fluorine-modified reconstructed m-HfO2(001), with O replaced by 2 F (5.7 per 100 Å²), recoil ejection of HfF from the surface, kick along the outward normal to the group HfF as a whole, which has 3 Hf-O and 3 Hf-F bonds to the surface and whose Hf lies 1.69 Å below the highest atom, 1.06 nm² cell at 0 K, one trajectory after a recoil of 12.41 eV, the departing fragment being the kicked atoms with any ligands that hung on them, less any that have broken away
functional: r2SCAN molecular dynamics
remark: may be off, as the trajectory didn't conserve energy well
departing fragment's kinetic energy normal to the surface at 15.74 fs: 11.14 eV
departing fragment's kinetic energy normal to the surface at 32.63 fs: 9.03 eV
departing fragment's kinetic energy normal to the surface at 49.09 fs: 6.87 eV
departing fragment's kinetic energy normal to the surface at 69.67 fs: 4.47 eV
departing fragment's kinetic energy normal to the surface at 99.67 fs: 2.12 eV
departing fragment's kinetic energy normal to the surface at 138.33 fs: 1.37 eV